DFT results

crystal	symmetry	case	method	remark	result
trigonal Al3AgNi2	P3m1	substitutional Cu on the Ni site (6-fold site), 1 in 8	DFT (r2SCAN)	-	density of states within about 0.4 eV of the Fermi energy 0.464 states/eV per atom
tetragonal Cu2AgPt9	P4/mmm	neutral Ag-on-Pt antisite defect (site 4 of 4), 48-atom cell	r2SCAN+SOC	-	density of states within about 0.4 eV of the Fermi energy 0.828 states/eV per atom
tetragonal Mo5TiGe2	P-4m2	neutral vacant Mo site (next to 4 Ge, 8 Mo and 2 Ti), 32-atom cell	EV93	-	density of states within about 0.4 eV of the Fermi energy 0.578 states/eV per atom
monoclinic Ni2Hf3Si4	C2/m	substitutional As on the Si site (3-fold site), 1 in 12	DFT (r2SCAN)	-	density of states within about 0.4 eV of the Fermi energy 0.363 states/eV per atom
AlB2	P6/mmm	Pd substituting for Al, 1 in 24	r2SCAN+rVV10	-	density of states within about 0.4 eV of the Fermi energy 0.128 states/eV per atom
cubic VNbF6	Fm-3m	-	rMGGAC	not the ground state	density of states within about 0.4 eV of the Fermi energy 0.653 states/eV per atom; spin polarisation in the vicinity of the Fermi level -54.28 %; maximum spin magnetic moment on a single atom 2.621 μ_B
AgCu2I4	I-4	neutral Ag-on-Cu antisite (site 2 of 2), 35-atom cell	DFT (r2SCAN)	-	density of states within about 0.4 eV of the Fermi energy 0.745 states/eV per atom
cubic Ni3Sb	Pm-3n	neutral N at an interstitial site, 32-atom cell	MS-B86bl	-	density of states within about 0.4 eV of the Fermi energy 0.843 states/eV per atom
tetragonal NiPtCo4Fe6	P4mm	-	r2SCAN+SOC	-	density of states within about 0.4 eV of the Fermi energy 0.597 states/eV per atom; maximum spin magnetic moment on a single atom 3.223 μ_B; highest atom-resolved orbital moment mL in absolute value 0.066 μ_B
TaMoS2Se2	Pmc21	neutral S vacancy (next to 1 Mo and 2 Ta), 24-atom cell	N12	-	density of states within about 0.4 eV of the Fermi energy 0.432 states/eV per atom
triclinic MoWTa2Se8	P1	-	rVV10	-	density of states within about 0.4 eV of the Fermi energy 0.544 states/eV per atom
α-titanium	P6_3/mmc	substitutional Sr atom, 3.12% Sr	DFT (r2SCAN)	-	density of states within about 0.4 eV of the Fermi energy 1.160 states/eV per atom
tetragonal CuZrGe2	P4/nmm	substitutional Ni on the Cu site, 1 in 8	DFT-PBEsol	-	density of states within about 0.4 eV of the Fermi energy 0.426 states/eV per atom
TiTaC2	R-3m	Mn substituting for Ta (site 1 of 2), 8.33% Mn	DFT-PBEsol	-	density of states within about 0.4 eV of the Fermi energy 0.296 states/eV per atom; spin polarisation in the vicinity of the Fermi level 0.01 %; total spin magnetic moment of the cell 2.091 μ_B; maximum spin magnetic moment on a single atom 2.074 μ_B
monoclinic Cu2GeSTe2	Cm	neutral Cu-on-Ge antisite defect, 30-atom cell	hybrid DFT (HSE06)	-	density of states within about 0.4 eV of the Fermi energy 0.322 states/eV per atom
hexagonal Cu2Hf	P6/mmm	substitutional Au on the Cu site, 1 in 24	vdW-DF2	-	density of states within about 0.4 eV of the Fermi energy 0.549 states/eV per atom